First-principles data

## orthorhombic FeCoPt₂ (Cmmm, no. 65), +3% [001]/[010] shear strain
PET-OMat-S (machine-learned potential) results
energy relative to the unstrained cell: 4.306 meV/atom
shear stress: 3.336 GPa

## cubic WFe₂Al (Fm3̄m, no. 225)
GGA-PBE results
remark: not the ground state
energy of formation: -0.19 eV/atom

## hexagonal W₂MoN₃ (P6̄m2, no. 187), +2% (0001) biaxial strain
r²SCAN results
density of states within about 0.2 eV of the Fermi level: 0.561 states/eV per atom
energy relative to the unstrained cell: 16.90 meV/atom
mean in-plane stress, positive in tension: 12.46 GPa

## monoclinic GaAlO₃, -0.75% (001) biaxial strain
GGA-PBEsol results
remark: doubtful
mean in-plane stress, positive in tension: -2.596 GPa

## monoclinic Li₅SbO₅ (C2/m, no. 12), +3% strain along [001], no Poisson relaxation
GGA-PBEsol results
static permittivity: 13.9

## hexagonal IrCuAl₆ (P6̄m2, no. 187), under 5 GPa pressure
GGA-PBE results
change in volume: -4.019 %

## demicheleite-(Br) (bismuth sulfobromide)
DFT-LDA results
remark: doubtful
hole mass (harmonic mean over directions): 0.894 m_e

## monoclinic AlGaNSb (Pc, no. 7)
GGA-PBE results
density of states within about 0.4 eV of the Fermi level: 0.117 states/eV per atom